Calculated properties

compound, case, method, remark, result
bare Cu(100), "N atom (bonded to 2 H, and to 2 Cu of the surface) of intact adsorbed NH2, coverage 0.99 per nm²", r2SCAN+rVV10, -, N-H bond distance 1.01 Å; adsorbate–surface N–Cu bond length 1.94 Å; Δz above the uppermost heavy atom of the adsorbate-free surface 1.6 Å
"bare, unpassivated (10-10) GaN", "N atom (in H3N2; bonded to H and N, and to Ga of the surface) of the adsorbed product of the step N2H4 → NHNH2* + H* (N2H4 dissociates at a bond to H), coverage 1.01 per nm²", r2SCAN+rVV10, the product may have lower forms, N-H bond distance 1.02 Å; bonded N–N distance 1.47 Å; adsorbate–surface N–Ga bond length 1.94 Å; Δz above the uppermost heavy atom of the adsorbate-free surface 1.8 Å
adsorbate-free Ta(110), "N atom (in H3N2; bonded to 2 H and N, and to Ta of the surface) of the adsorbed product of the step N2H4 → NHNH2* + H* (N2H4 dissociates at a bond to H), coverage 0.81 per nm²", r2SCAN+rVV10, the product may have lower forms, N-H bond distance 1.02 Å; bonded N–N distance 1.47 Å; adsorbate–surface N–Ta bond length 2.27 Å; Δz above the uppermost heavy atom of the adsorbate-free surface 2.1 Å
β-Si3N4(0001) with 6.0 NH2 and 6.0 NH per nm², "N atom (in Cl3H3N2W; bonded to 2 H and N; accepting an H bond from N, donating an H bond to Cl) of the adsorbed product of the step N-WCl4* + N2H4 → N-WCl3(NHNH2)* + HCl (earlier: WCl5 binds at N-H and loses Cl as HCl), coverage 0.67 per nm²", r2SCAN+rVV10, the product may have lower forms, N-H bond distance 1.02 Å; bonded N–N distance 1.43 Å; H···A contact length of the accepted hydrogen bond (D = N) 2.11 Å; H···A contact length of the donated hydrogen bond (A = Cl) 2.39 Å; Δz above the uppermost heavy atom of the adsorbate-free surface 2.6 Å
hydroxylated anatase TiO2(001) surface (4.7 terminal OH/nm²), "N atom (in C7H18NSi, which has no bond to the surface; bonded to H, 2 C and Si; donating an H bond to O) of reacted trimethyl(pyrrolidino)silane (turned into C7H18NSi (with H from the slab, with no bond to the surface)), coverage 0.78 per nm²", r2SCAN+rVV10, the real surface's full reconstruction is left out; other products may be lower, N-H bond distance 1.06 Å; min. N-C bond distance 1.51 Å; d_max(N–C) 1.52 Å; N-Si bond distance 1.84 Å; H···A contact length of the donated hydrogen bond (A = O) 1.60 Å; Δz above the uppermost heavy atom of the adsorbate-free surface 2.2 Å
amorphous Al2O3 with a surface OH density of 7.2 nm⁻², "N atom (in C16H41N4Ta; bonded to H, 2 C and Ta; donating an H bond to O) of reacted Ta(NtBu)(NEt2)3 (turned into C16H41N4Ta (with H2 from the slab, on O)), coverage 0.45 per nm²", r2SCAN+rVV10, "one small patch, and a learned potential made the glass; the surface is metastable, as it has a lower form; other products may be lower", N-H bond distance 1.06 Å; N-C bond distance 1.49 Å; N-Ta bond distance 2.26 Å; H···A contact length of the donated hydrogen bond (A = O) 1.62 Å; Δz above the uppermost heavy atom of the adsorbate-free surface 1.3 Å